Simulation summary

r²SCAN run on beryllia (BeO) [F-43m] finished: average Be Bader charge = 1.75 e, average O Bader charge = -1.75 e
r²SCAN run on Y5AuAl4 [P4/mmm] finished: hyperbolic window width = 0.00 eV, interband ε2 averaged over 800–2500 nm = 31
r2SCAN+rVV10 shifted to the HSE06 gap run on Cs2K3CuAs2 [P6_3/mmc] finished: theoretical absorption onset energy minus bandgap = 0.61 eV, photon energy at which the direct absorption coefficient reaches 10 μm⁻¹ = 1.75 eV, α_dir(589 nm) = 22 per μm, limiting efficiency of a 0.5-micrometre-thick solar cell based on the direct absorption spectrum = 17.8 %
r²SCAN run on YSc2Cu4Si4 [Immm] finished: imaginary part of the interband dielectric function at 0.5 eV = 35, imaginary part of the interband dielectric function at 0.75 eV = 22, imaginary part of the interband dielectric function at 1 eV = 18, imaginary part of the interband dielectric function at 1.25 eV = 16, imaginary part of the interband dielectric function at 1.5 eV = 17, imaginary part of the interband dielectric function at 2 eV = 21
r²SCAN run on K2CmF7 [C2/c] finished: number of 2p electrons per fluorine atom in filled states = 5.5, occupied F 2p band center relative to the valence band maximum = -1.57 eV
HSE06 run on Ra2UPuO6 [Fm-3m] finished: theoretical energy gap = 2.33 eV
HSE06 run on BaZrWO6 [P-31c] finished: theoretical energy gap = 4.91 eV
r2SCAN+rVV10 run on Ba2P7Br [P2_1/m] finished: C44 = 18.0 GPa, C55 = 23.6 GPa, C66 = 18.4 GPa, C15 = -2.9 GPa, C25 = -1.9 GPa, C35 = -0.5 GPa
HSE06 run on FeUCl6 [C2/m] finished: theoretical minimum direct energy gap = 3.13 eV
r²SCAN run on ZnTiNb2O8 [P2] finished: modulus of elasticity in shear = 63.3 GPa, elastic modulus (E) = 169 GPa, Poisson's ratio = 0.34, mass density = 5.35 g/cm^3, bulk modulus = 171 GPa, universal anisotropy = 0.52
r2SCAN+rVV10 run on Tl5PaS4 [C2/m] finished: number of 6s electrons per thallium atom in filled states = 1.7, band center ε_6s − EF of occupied Tl states = -6.09 eV, number of 6p electrons per thallium atom in filled states = 1.1, number of 6d electrons per protactinium atom in filled states = 2.3, number of 5f electrons per protactinium atom in filled states = 1.8, band center ε_5f − EF of occupied Pa states = -1.59 eV
r²SCAN run on Am5Ru2O12 [C2/m] finished: Am-projected spin moment magnitude from a calculation with spin-orbit coupling = 5.06 μB, Ru-projected spin moment magnitude from a calculation with spin-orbit coupling = 1.00 μB, O-projected spin moment magnitude from a calculation with spin-orbit coupling = 0.12 μB, total spin moment (SOC included) = 24.20 μB per formula unit
r²SCAN run on NaCu4S4 [P-3m1] (remark: metallic, and in good metals electrons carry most of the heat) finished: electron thermal conductivity ke at 300 K (WF law) = 26 W/(m·K), bulk modulus divided by modulus of rigidity = 2.83, longitudinal sound velocity vL = 4.67 km/s, transverse speed of sound = 2.29 km/s, Debye sound velocity vD = 2.57 km/s, θ_Debye = 299 K, κph,min = 0.78 W/(m·K)
r²SCAN run on Ag5In2F12 [C2/m] finished: mean-field ordering temperature = 170 K, paramagnetic Curie temperature θp = -161 K, total magnon bandwidth W_mag = 91 meV, speed of the fastest magnons = 87 km/s
r2SCAN+rVV10 run on Tl2Ce2MnSe6 [C2/m] finished: magnetic moment on the cerium atom = 0.19 μB, magnetic moment on the manganese atom = 4.36 μB
r²SCAN run on Ti2CuH2 [I4/mmm] finished: average Ti Bader charge = 1.40 e, average Cu Bader charge = -1.27 e, average H Bader charge = -0.76 e
r²SCAN run on Ba2SrO3 [Immm] finished: modulus of elasticity in shear = 42.1 GPa, elastic modulus (E) = 107 GPa, Poisson's ratio = 0.28, mass density = 5.71 g/cm^3, bulk modulus = 79.7 GPa, universal anisotropy = 0.04
r²SCAN run on Ta2V3Mo [R-3m] finished: V–Mo nearest-neighbor distance = 2.53 Å, Ta–V nearest-neighbor distance = 2.97 Å
r2SCAN+U run on NpTi2O6 [C2/m] finished: spin splitting between the valence band edges = 1.42 eV, opposite-spin conduction band edge above the CBM = 0.47 eV
r2SCAN+rVV10 run on NbNiSe2 [P2_1/c] finished: average volume per atom = 19.4 Å³/atom
r²SCAN run on LaPd5Ag2 [I4/mmm] finished: ħω_p (intraband, unscreened) = 3.76 eV, minimum Drude plasma frequency over polarization directions = 3.67 eV, ħω of the lowest plasmon = 8.90 eV, plasmonic figure of merit −ε′/ε″ at 633 nm = 0.04, absorptance averaged over the solar spectrum in the opaque limit = 44 %, T_vis of a 10 nm film = 23 %
r²SCAN run on Li2In2GeS6 [Cc] finished: EFG Vzz (Ge) = 0.71 ×10²¹ V/m², electric field gradient asymmetry η at the germanium nucleus = 0.15, abs(CQ) for Ge = 3.37 MHz, highest Ge NQR frequency = 0.560 MHz
r²SCAN run on PrAg2Ge2 [I4/mmm] finished: real part of the relative permittivity at 633 nm = -0.13, imaginary part of the relative permittivity at 633 nm = 14
r²SCAN run on La2ScMg5 [I4/mmm] finished: optical absorption per unit volume of a small spherical particle in water between 400 and 700 nm = 22 μm²/μm³, optical absorption per unit volume of a small spherical particle in water between 700 and 1350 nm = 4.8 μm²/μm³
r²SCAN run on Tb2Au2In [P4/mbm] finished: K0 = 90 GPa
r²SCAN run on Ba3SrGa3 [P6_3/mmc] finished: intensity reflection coefficient at 450 nm = 51 %, intensity reflection coefficient at 550 nm = 51 %, intensity reflection coefficient at 633 nm = 50 %, intensity reflection coefficient at 650 nm = 51 %
r²SCAN run on Nb2FeIn [P4/mmm] finished: ħω_p (intraband, unscreened) = 3.68 eV, ħω of the lowest plasmon = 15.54 eV, absorptance averaged over the solar spectrum in the opaque limit = 41 %, T_vis of a 10 nm film = 18 %, interband ε2 averaged over 800–2500 nm = 42
r²SCAN run on Ti4Ni2O [Fd-3m] finished: C11 = 300 GPa, C12 = 106 GPa, C44 = 101 GPa
r²SCAN run on YNi2Al2 [I4/mmm] finished: imaginary part of the interband dielectric function at 3 eV = 11, imaginary part of the interband dielectric function at 5 eV = 6.5
r²SCAN run on LaPtAl3 [Pnma] finished: resistivity–mean free path product along the worst axis = 51.6 ×10⁻¹⁶ Ω m²
r²SCAN run on CePt2Al2 [P4/nmm] finished: average Ce Bader charge = 1.62 e, average Pt Bader charge = -2.65 e, average Al Bader charge = 1.84 e
r²SCAN run on Ba4Ga5 [P6_3/mmc] finished: ħω_p (intraband, unscreened) = 2.34 eV, ħω of the lowest plasmon = 10.12 eV, plasmonic figure of merit −ε′/ε″ at 633 nm = 0.00, absorptance averaged over the solar spectrum in the opaque limit = 46 %, T_vis of a 10 nm film = 25 %, hyperbolic window width = 0.00 eV